{"formula": "Al3Ga3P4As2", "sg": "P-4m2, No. 115", "case": "neutral Cu interstitial, supercell size: 24 atoms, reference: pure elements", "xc": "DFT (r2SCAN)", "defect formation enthalpy ΔHf [eV]": 2.1}
{"formula": "ordered In0.8Ga0.2As0.4Sb0.6", "sg": "I-4m2, No. 119", "case": "neutral In-on-Sb antisite defect (site 1 of 2), supercell size: 30 atoms, reference: pure elements", "xc": "DFT (PBEsol)", "defect formation enthalpy ΔHf [eV]": 1.3}
{"formula": "SnCoFe2N", "sg": "P4/mmm, No. 123", "case": "neutral Co-on-Sn antisite defect, supercell size: 30 atoms, reference: pure elements", "xc": "SOGGA11", "remark": "doubtful: it includes the strain energy of another functional's geometry", "defect formation enthalpy ΔHf [eV]": -0.3}
{"formula": "CaRa2SeO6", "sg": "Fm-3m, No. 225", "case": "neutral O vacancy, supercell size: 40 atoms, reference: pure elements", "xc": "DFT (r2SCAN)", "defect formation enthalpy ΔHf [eV]": 3.2}
{"formula": "MgRuCoSi", "sg": "F-43m", "case": "neutral Co-on-Ru antisite, 32-atom cell, from the pure elements", "xc": "DFT (r2SCAN)", "defect formation enthalpy ΔHf [eV]": 0.3}
{"formula": "PdTi8Si2Sb4", "sg": "C2, No. 5", "case": "neutral Si self-interstitial, supercell size: 30 atoms, reference: pure elements", "xc": "DFT (r2SCAN)", "defect formation enthalpy ΔHf [eV]": 1.4}
{"formula": "Cr2MnGeS6", "sg": "R3, No. 146", "case": "neutral Cu interstitial, supercell size: 30 atoms, reference: pure elements", "xc": "DFT (LDA)", "remark": "doubtful: it includes the strain energy of another functional's geometry", "defect formation enthalpy ΔHf [eV]": -0.4}
{"formula": "Al8Cr4Lu", "sg": "I4/mmm, No. 139", "case": "neutral Cr vacancy, supercell size: 26 atoms, reference: pure elements", "xc": "MS-PBEl", "remark": "doubtful: it includes the strain energy of another functional's geometry", "defect formation enthalpy ΔHf [eV]": 0.5}
{"formula": "ordered Ta0.25Nb0.75As0.5P0.5", "sg": "C2, No. 5", "case": "neutral P vacancy, supercell size: 32 atoms, reference: pure elements", "xc": "hybrid DFT (HSE06)", "remark": "doubtful: it includes the strain energy of another functional's geometry", "defect formation enthalpy ΔHf [eV]": 4.9}
{"formula": "ordered Mg0.125Cd0.5Zn0.375S", "sg": "Pm, No. 6", "case": "neutral Cd vacancy (site 4 of 4), supercell size: 32 atoms, reference: pure elements", "xc": "r2SCAN+D3(BJ)-ATM", "remark": "doubtful: it includes the strain energy of another functional's geometry", "defect formation enthalpy ΔHf [eV]": 4.6}
{"formula": "Cd5PbS3Se3", "sg": "Cm, No. 8", "case": "neutral Se vacancy (site 3 of 3), supercell size: 36 atoms, reference: pure elements", "xc": "DFT (r2SCAN)", "defect formation enthalpy ΔHf [eV]": 2.6}
{"formula": "Ni5Fe", "sg": "Amm2, No. 38", "case": "neutral Ni vacancy (site 1 of 5), iron-rich, 36 atoms/cell", "xc": "DFT (PBEsol)", "defect formation enthalpy ΔHf [eV]": 1.7}